HSE06 hybrid DFT predicts that B2Al4P5As (space group P3m1) ((0001) biaxial strain, ε = +0.75%) has an a-axis length of 3.697 Å, a lattice parameter c of 18.35 Å, a density ρ of 2.748 g/cm^3, a mean nearest-neighbour (NN) spacing of 2.202 Å, a minimum first-shell coordination distance d_min of P of 1.970 Å and a longest P bond length in the first coordination shell of 2.372 Å.
HSE06 hybrid DFT predicts that RuNiZnGa (space group F-43m) has a D(E) averaged from about 0.2 eV below to about 0.2 eV above E_F of 0.294 states/eV per atom, a mean magnitude of the group velocity on the Fermi surface of 7.261 10⁵ m/s, a modulus of rigidity (Hill average) of 89.39 GPa, an E_VRH of 232.1 GPa, an elastic stiffness constant C11 of 276.9 GPa and an elastic stiffness constant C12 of 148.8 GPa.
PET-OMat-S (machine-learned potential) predicts that Ba2Mg2Bi2O (space group P6_3/mmc) has a modulus of rigidity (Hill average) of 19.60 GPa, an E_VRH of 49.38 GPa, an elastic stiffness constant C11 of 59.53 GPa, an elastic stiffness constant C12 of 30.18 GPa, an elastic stiffness constant C13 of 19.60 GPa and an elastic stiffness constant C33 of 52.58 GPa.
r2SCAN+rVV10 gives Ta7Cr (space group Cmmm) a D(E) averaged from about 0.2 eV below to about 0.2 eV above E_F of 1.218 states/eV per atom.
r2SCAN+rVV10 predicts that Ra4TeSeF4 (space group Cmmm) has an electron effective mass m* of 0.72 m_e.
HSE06 hybrid DFT gives diyttrium carbide (space group P-3m1) a D(E) averaged from about 0.2 eV below to about 0.2 eV above E_F of 0.642 states/eV per atom and a mean magnitude of the group velocity on the Fermi surface of 2.624 10⁵ m/s.
SG4 gives Y4ZrNbZn6 (space group C2/m) an E_form of -0.2 eV per atom.
DFT (PBEsol) gives Pd4ZnCuAl2 (space group Cmmm) a mean atomic volume of 14 Å³ per atom.
r2SCAN meta-GGA gives In3Ga2P4Sb (space group R3m) (+0.8% biaxial strain in the (0001) plane) a mean atomic volume of 26 Å³ per atom.
PET-OMat-S (machine-learned potential) predicts that Al3Au4Sn (space group Im-3m) (remark: without LO-TO splitting) has a highest phonon wavenumber at q = 0 (without LO–TO splitting) of 174 1/cm.
PET-OMat-S (machine-learned potential) gives LaSeS (space group Cm) an E_form of -1.8 eV per atom.
DD-r2SCANH gives AlB3N4 (space group P-4m2) (pressure: 3 GPa) a calculated band-gap energy of 5.5 eV.